DFT-HSE06 run on Ga1 N1, gallium-site tin paired with gallium-site calcium (Sn_Ga–Ca_Ga), global-minimum configuration found for each charge state (remark: not checked against measurements) finished: E_f(strained) − E_f(unstrained) for q = +1 at EF = E_VBM, hydrostatic ΔV/V0 = -1.5% = 329 meV, E_f(strained) − E_f(unstrained) for q = +1 at EF = E_VBM, hydrostatic ΔV/V0 = +1.5% = -321 meV, change in defect formation energy at -2% biaxial strain in the (001) plane for charge state +1, with the Fermi level at the VBM = 816 meV, change in defect formation energy at +2% biaxial strain in the (001) plane for charge state +1, with the Fermi level at the VBM = -686 meV, ΔE_form (-1% strain, uniaxial stress ∥ [100], q = +1, EF at VBM, most stable orientation) = 169 meV, ΔE_form (+1% strain, uniaxial stress ∥ [100], q = +1, EF at VBM, most stable orientation) = -110 meV
DFT-HSE06 run on bromellite (BeO), oxygen-site fluorine paired with oxygen-site fluorine (F_O–F_O), global-minimum configuration found for each charge state (remark: the pair may not be bound; not checked against measurements) finished: E_f(strained) − E_f(unstrained) for q = +2 at EF = E_VBM, hydrostatic ΔV/V0 = -1.5% = 114 meV, E_f(strained) − E_f(unstrained) for q = +2 at EF = E_VBM, hydrostatic ΔV/V0 = +1.5% = -120 meV, change in defect formation energy at -2% biaxial strain in the (001) plane for charge state +2, with the Fermi level at the VBM = 256 meV, change in defect formation energy at +2% biaxial strain in the (001) plane for charge state +2, with the Fermi level at the VBM = -84 meV, ΔE_form (-1% strain, uniaxial stress ∥ [100], q = +2, EF at VBM, most stable orientation) = 36 meV, ΔE_form (+1% strain, uniaxial stress ∥ [100], q = +2, EF at VBM, most stable orientation) = -12 meV
DFT-HSE06 run on zinc-blende ZnS (F-43m), Ag on Zn's site, in its lowest form at each charge (remark: not checked against measurements) finished: ΔE^f (q = 0, hydrostatic, ΔV/V0 = -1.5%) = 45 meV, ΔE^f (q = 0, hydrostatic, ΔV/V0 = +1.5%) = -44 meV, E_f(ε) − E_f(0) for charge state q = 0, biaxial strain ε = -2% in the (001) plane, most favorable orientation = -13 meV, E_f(ε) − E_f(0) for charge state q = 0, biaxial strain ε = +2% in the (001) plane, most favorable orientation = -153 meV, change in defect formation energy at -1% strain under uniaxial stress along [110] for charge state 0, most favorable orientation = -20 meV, change in defect formation energy at +1% strain under uniaxial stress along [110] for charge state 0, most favorable orientation = -41 meV
DFT-HSE06 run on alpha-Al2O3, oxygen-site carbon paired with oxygen-site carbon (C_O–C_O), global-minimum configuration found for each charge state (remark: not checked against measurements) finished: E_f(strained) − E_f(unstrained) for q = +2 at EF = E_VBM, hydrostatic ΔV/V0 = -1.5% = 269 meV, E_f(strained) − E_f(unstrained) for q = +2 at EF = E_VBM, hydrostatic ΔV/V0 = +1.5% = -271 meV, change in defect formation energy at -2% biaxial strain in the (001) plane for charge state +2, with the Fermi level at the VBM = 738 meV, change in defect formation energy at +2% biaxial strain in the (001) plane for charge state +2, with the Fermi level at the VBM = -362 meV, ΔE_form (-1% strain, uniaxial stress ∥ [100], q = +2, EF at VBM, most stable orientation) = 117 meV, ΔE_form (+1% strain, uniaxial stress ∥ [100], q = +2, EF at VBM, most stable orientation) = -88 meV